First-principles data

Within r²SCAN, tetragonal CaIn5Mn (P4/mmm) is found to have a volume per atom of 24 A^3/atom. monoclinic RhSc8Zn2 (C2/m) was studied in r²SCAN, where its logarithmic derivative of the magnetic moment with respect to volume equals 1.35 and its bulk modulus equals 72.8 GPa. Within r²SCAN, ZrNi15Zn4 (P4/mmm) is found to have a Drude plasma frequency of 3.50 eV, a Fermi-surface rms average of v_F of 2.95 ×10⁵ m/s, an interconnect figure of merit ρλ of 14.6 ×10⁻¹⁶ Ω m², a lowest plasma frequency ω_p of 2.42 eV, a maximum plasma energy ħω_p of 3.93 eV and a ρ × λ (best axis) of 11.2 ×10⁻¹⁶ Ω m². tetragonal Ba2OSc2Sn2 (I4/mmm) was studied in r²SCAN, where its elastic stiffness C11 equals 88.9 GPa, its elastic stiffness C12 equals 43.7 GPa, its elastic stiffness C13 equals 18.1 GPa, its elastic stiffness C33 equals 55.7 GPa, its elastic stiffness C44 equals 21.5 GPa and its elastic stiffness C66 equals 71.4 GPa. LaY2C6 (C2/m) was studied in r²SCAN, where its ε_1 at 633 nm equals -6.9 and its absorptive part ε_2 of the complex permittivity for 633 nm light equals 1.1. Within r²SCAN, tetragonal BC4KN4 (I41/a) is found to have a ΔE_hull of 403 meV atom⁻¹, a cohesive energy of 5.69 eV atom⁻¹ and a density of 1.48 g/cm^3. In the lab, it shows a density of 1.479 g/cm³ (tetragonal, calculated from X-ray cell). tetragonal Be2CoFeIr2Si2 (P-4m2) was studied in r²SCAN, where its Drude plasma frequency equals 5.21 eV, its Fermi-surface rms average of v_F equals 8.16 ×10⁵ m/s, its interconnect figure of merit ρλ equals 15.3 ×10⁻¹⁶ Ω m², its lowest plasma frequency ω_p equals 5.09 eV, its maximum plasma energy ħω_p equals 5.27 eV and its ρ × λ (best axis) equals 15.0 ×10⁻¹⁶ Ω m². Within r²SCAN+rVV10, HgCd3Se4 (Pmn21) is found to have a ΔE_hull of 11 meV atom⁻¹, a cohesive energy of 2.54 eV atom⁻¹, a density of 6.20 g/cm^3 and a DFT+SOC formation energy of -0.599 eV atom⁻¹. monoclinic Li3PaS6U2 (C2/m) was studied in r²SCAN, where its theoretical energy gap including spin-orbit interaction equals 0.00 eV. Within r²SCAN+rVV10, tetragonal Ba2BiGe2 (P4/mbm) is found to have an average Bader volume of Ba of 28.4 Å3, an average Bader volume of Ge of 30.8 Å3 and an average Bader volume of Bi of 40.9 Å3. Within r²SCAN+U, monoclinic Br6Ce2Rb (C2/c) is found to have an average Bader volume of Rb of 30.0 Å3, an average Bader volume of Ce of 23.4 Å3 and an average Bader volume of Br of 44.7 Å3. Within r²SCAN+U+rVV10 shifted to the HSE06 gap, rhombohedral Br6MnNp (R-3) is found to have an ordinary refractive index at 589 nm of 2.19 and a refractive index n in the crystallographic c direction at λ = 589 nm of 2.23.